Calculated properties

| formula | system | functional | remark | initial-state contribution to the Zn 1s binding energy shift from the average over Zn atoms in the defect-free film [eV] | change in the atom's initial-state Zn 1s binding energy on introducing the defect [eV] |
|---|---|---|---|---|---|
| InGaZnO$_4$ in the amorphous phase | Zn atom (bonded to 5 O; 3.44 Å from the defect) at interstitial H (charge +1; as a hydroxyl; nearest metals Ga at 2.3 Å, Ga at 2.4 Å, Zn at 2.6 Å, Zn at 2.6 Å and Ga at 2.9 Å) | r2SCAN meta-GGA | not checked against measurements; a learned potential made the glass; without the cell's charged background, about 0.2 eV higher per unit of positive charge; with the core hole its sign may differ | -0.34 | 0.11 |